Calculated properties

crystal	method	remark	result
crystalline WZn on a-ZrO2, interfacial oxygen 2 nm⁻²	DFT-r2SCAN	a learned potential made the glass	Φ_m,vac (separated metal slab) 4.701 eV; ideal work of separation with unrelaxed surfaces 2.540 J m⁻²
largely disordered CuHf on a-HfO2, interfacial oxygen 4.5 nm⁻²	DFT-r2SCAN	a learned potential made the glass	Φ_m,vac (separated metal slab) 4.139 eV